Computed values

Formula  Space group  Case  Functional  Remark  Result
amorphous In2O3 (a-In2O3)  -  O atom (bonded to 3 In at 2.08 to 2.12 Å), defect-free, quenched sample 3  HSE06 on r²SCAN geometries  such values missed their lab check; a learned potential made the glass  C_Q (e²qQ/h) of ¹⁷O 5.12 MHz
gas-phase dissociative electron attachment e⁻ + SnHEt → SnH⁻ + C2H5  -  -  ωB97M-V//ωB97X-D3(BJ)  not checked against measurements  0 K thermochemical threshold energy 1.02 eV
(Zn, W)-codoped w-AlN with Zn on 6.25% and W on 2.08% of cation sites  -  stress-free, one quasi-random Al44Zn3WN48 cell, uniform polarization reversal through the layered hexagonal structure  HSE06 on r²SCAN+rVV10 geometries  not checked against measurements  energy barrier for polarization reversal 205.8 meV per formula unit
the gas-phase dissociation Al(MeCp)Me⁻ (rearranged) → AlMe + MeCp⁻  -  -  ωB97M-V//ωB97X-D3(BJ)  not checked against measurements  0 K dissociation energy 1.33 eV
Al2O3-on-GaN heterostructure with (0001) substrate orientation  -  O vacancy (charge 0; 2.7 Å into the amorphous Al2O3 from the interface at the Ga face (0001) of GaN; nearest its centre are Al at 1.4 Å, Al at 1.8 Å and Al at 1.9 Å) in a stack  PBEsol on HSE06 geometries  atoms' shifts narrowly missed their lab check; one small model of the interface; the glass has partly ordered  initial-state ΔBE(O 1s) due to the defect (single atom, highest ΔBE of 3 site types 3.2 Å from defect center) 0.43 eV; initial-state Al 2p BE with the defect minus that without it, for one atom 3.2 Å from the defect center 0.57 eV; initial-state O 1s BE with the defect minus that without it, for one atom 3.3 Å from the defect center -0.14 eV; initial-state Al 2p BE with the defect minus that without it, for one atom 3.4 Å from the defect center -0.03 eV; initial-state Al 2p BE with the defect minus that without it, for one atom 3.5 Å from the defect center -0.02 eV
single gas-phase pair of neutral C and Zr atoms  -  lowest electronic state found, relative to the separate atoms  scalar-relativistic r²SCAN  not checked against measurements; r2SCAN's free Zr atom has a configuration that isn't the lowest in CCSD(T)  interatomic potential at 1.3 Å 2.435 eV; interatomic potential at 1.4 Å -1.118 eV; interatomic potential at 1.5 Å -3.141 eV
dissociative attachment process e + SeOF → O + SeF⁻ in the gas phase  -  -  PBE0-D3(BJ)//ωB97X-D3(BJ)  not checked against measurements  0 K thermochemical threshold energy 2.18 eV
a free-standing (100) film of 4 cation layers cut from tetragonal (P42/nmc) ZrO2  -  indexed on a 3.6 × 3.6 × 5.2 Å cell, bare  r²SCAN on r²SCAN+rVV10 geometries  not checked against measurements  parent-crystal ΔE vs. bulk monoclinic (P21/c) 79.8 meV per cation
parallel bilayer of InSe with its upper layer shifted 5/12 of the cell's long diagonal from AbbA AbbA stacking  -  at -2% biaxial strain, sites lettered from the bottom, anions in capitals, AbbA BccB is at 1/3  r²SCAN+rVV10  not checked against measurements  relative stacking energy (AbbA BccB set to zero) 9.33 meV per unit cell; perpendicular distance between facing atomic planes of neighbouring layers 3.235 Å; electrostatic potential jump from the vacuum below to the vacuum above -3.5 mV
CHC/CoAl(110) with mixed Al/Co termination  -  -  r²SCAN+rVV10//rev-vdW-DF2  the same calculation in rev-vdW-DF2 missed its lab check; the slab's lower magnetic state isn't used  ΔE_f [CH4(g)/H2(g) reference] 2.58 eV
gas-phase reaction AlMe2(OCH2CF3) → AlMe2 + OCH2CF3  -  -  r²SCAN-D4//PBE0-D3(BJ)  not checked against measurements  DH_298 (bond dissociation enthalpy) 476.8 kJ mol⁻¹
In(NMe2)3 adsorbed on hydroxylated β-Ga2O3(010), with 5.8 terminal OH and 5.8 bridging OH per nm²  -  coverage 0.73 per nm², reacted: InC6H20N3 (with H2 from the surface, on O)  rev-vdW-DF2//r²SCAN+rVV10  not checked against measurements; counts from the monomer, though the vapour can be largely dimers; other products may be lower  reactive adsorption energy relative to the gas-phase molecule (negative = exothermic) -3.17 eV
single gas-phase pair of neutral N and Y atoms  -  lowest electronic state found, relative to the separate atoms  scalar-relativistic CCSD(T)  not checked against measurements  interatomic potential at 0.45 Å 793.9 eV; interatomic potential at 0.5 Å 590.8 eV; interatomic potential at 0.6 Å 344.6 eV; interatomic potential at 0.7 Å 204.0 eV; interatomic potential at 0.8 Å 118.9 eV; interatomic potential at 0.9 Å 68.27 eV
reaction NbOCl(g) → NbO(g) + Cl(g)  -  -  B2GP-PLYP-D3(BJ)//ωB97X-D3(BJ)  not checked against measurements  energy required to break the bond at T = 0 K 4.51 eV
WO3(001) (monoclinic, clean surface)  -  ordered monolayer of the phosphonic acid C11H25O3P (R-PO(OH)2 → RPO3H* + H*, R = undecyl, H* on a surface anion), 3.69 molecules per nm², 2 per cell  optB88-vdW on rev-vdW-DF2 geometries  not checked against measurements; protons moved, so the layer isn't quite the equation's product  SAM formation energy per molecule vs the unfunctionalized surface and gas-phase precursor (negative if exothermic) -3.25 eV
3C-SiC  F-43m  Sn on Si's site  DD-RSH-CAM  -  only stable charge state 0.00 e